First-principles data

Calculations on an O atom (neighbours Ga at 1.83 Å (which has 4 O), Zn at 2.01 Å (4 O), Zn at 2.05 Å (5 O), Zn at 2.30 Å (5 O)) in a-InGaZnO₄ cooled at a rate of 3 × 10¹² K/s (non-defective cell, melt-quench realization 8) with HSE06 ΔSCF on r²SCAN geometries (remark: not checked against measurements; a learned potential made the glass) yield a core-electron binding energy shift ΔCEBE of O 1s from the O mean in the defect-free film of -0.29 eV. With HSE06 ΔSCF on r²SCAN+rVV10 geometries, we obtain for an O atom (in a molecule with no bond to the surface; bonded to C; accepting 2 H bonds from O) of intact adsorbed acetone on silanol-terminated SiO₂ (α-cristobalite, (101) face) with 4.9 single ≡Si–OH sites per nm² (surface coverage 0.61 nm⁻²) (remark: not checked against measurements) a core-level O 1s binding-energy shift (relative to O bonded to C in gaseous acetone) of 0.60 eV. With LAK ΔSCF on r²SCAN geometries, we obtain for an O atom (bonded to 3 Hf at 2.02 to 2.09 Å; 2.5 Å from the defect's centre; 4.3 Å into the monoclinic HfO2(010) from the electrode's outer plane) at interstitial O (2.1 Å into the monoclinic HfO2(010) from the electrode's outer plane) in a stack of monoclinic HfO2(010) between TiN(001) electrodes (remark: atoms' shifts narrowly missed their lab check; one small model of the interface; the stack has a lower, rebuilt form; includes a wider rearrangement of the stack; atoms move off their sites) an O 1s chemical shift relative to the same atom in the absence of the defect of -0.76 eV. Calculations on an O atom (neighbours Ga at 1.84 Å (which has 3 O), Zn at 1.98 Å (4 O), Zn at 2.01 Å (4 O), Zn at 2.26 Å (5 O); 2.86 Å from the defect) at an O vacancy (charge 0; the missing O was bonded to 2 Ga and 1 Zn; nearest metals Ga at 1.4 Å, Ga at 1.6 Å, Zn at 1.7 Å, Zn at 3.3 Å and Zn at 3.4 Å) in gallium zinc oxide (amorphous, 1 Ga per 5 Zn) with HSE06 ΔSCF on r²SCAN geometries (remark: not checked against measurements; a learned potential made the glass) yield a core-electron binding energy shift ΔCEBE of O 1s from the O mean in the defect-free film of -0.24 eV. Calculations on an O atom (neighbours Ga at 1.85 Å (which has 4 O), Ga at 1.87 Å (4 O), Zn at 1.97 Å (5 O); 2.51 Å from the defect) at interstitial H (charge -1; as H on metal; nearest metals Ga at 1.6 Å, Zn at 2.5 Å, Ga at 2.7 Å, In at 2.9 Å and In at 3.3 Å) in a-In–Ga–Zn–O with cation ratio In:Ga:Zn = 1:4:1 with r²SCAN ΔSCF (remark: not checked against measurements; a learned potential made the glass; usually not the lowest form at this charge; without the cell's charged background, about 0.2 eV higher per unit of positive charge) yield a core-electron binding energy shift ΔCEBE of O 1s from the O mean in the defect-free film of 0.29 eV. Calculations on an O atom (of a hydroxyl; neighbours Ga at 1.90 Å (which has 4 O), Ga at 1.98 Å (3 O); H at 1.003 Å; 1.0 Å from the defect) at interstitial H (charge -1; as a hydroxyl; nearest metals Ga at 2.5 Å, Ga at 2.7 Å, In at 2.8 Å, In at 3.0 Å and Ga at 3.2 Å) in amorphous In-Ga-Zn oxide (In:Ga:Zn = 2:3:1) with LAK ΔSCF on r²SCAN geometries (remark: a learned potential made the glass; it may ionize in a larger cell; metals trap two of the electrons, and in HSE06 such forms are almost never as stable as charge +1; without the cell's charged background, about 0.2 eV higher per unit of positive charge) yield a core-electron binding energy shift ΔCEBE of O 1s from the O mean in the defect-free film of 0.84 eV. Calculations on an O atom (bonded to 2 Ta at 2.16 to 2.23 Å and 2 Hf at 2.22 to 2.31 Å; 1.8 Å from the defect's centre; 1.9 Å into the amorphous HfO2 from the electrode's outer plane) at an O vacancy (2.0 Å into the amorphous HfO2 from the electrode's outer plane) in a stack of amorphous HfO₂ film with TaN(001) top and bottom electrodes and 4.8 × 10¹⁴ cm⁻² of extra oxygen with PBEsol ΔSCF on r²SCAN geometries (remark: atoms' shifts narrowly missed their lab check; one small model of the interface; the stack has a lower, rebuilt form; includes a wider rearrangement of the stack; atoms move off their sites; a lower structure may be missing; the shift's zero is unsure by a few tenths of an eV) yield an O 1s BE shift (reference: mean peak position in defect-free amorphous HfO₂, 3–5.5 Å from the metal) of -0.25 eV, an initial-state binding-energy shift ΔE_init of O 1s w.r.t. the site average in pristine a-HfO₂ at a distance of 3 to 5.5 Å from the metal of 0.26 eV and a final-state contribution to the O 1s core-level shift relative to the average line 3 to 5.5 Å from the metal in defect-free amorphous HfO₂ of -0.51 eV. With LAK ΔSCF on r²SCAN geometries, we obtain for an O atom (neighbours In at 2.02 Å (which has 5 O), In at 2.19 Å (6 O), In at 2.20 Å (7 O); 2.93 Å from the defect) at an O vacancy (charge +2; the missing O was bonded to 1 In and 3 Zn; nearest metals Zn at 1.8 Å, Zn at 2.4 Å, Zn at 2.5 Å, Zn at 2.9 Å and In at 3.2 Å) in a-In–Ga–Zn–O with cation ratio In:Ga:Zn = 5:1:6 (remark: not checked against measurements; a learned potential made the glass; without the cell's charged background, about 0.2 eV higher per unit of positive charge) a core-electron binding energy shift ΔCEBE of O 1s from the O mean in the defect-free film of -0.91 eV.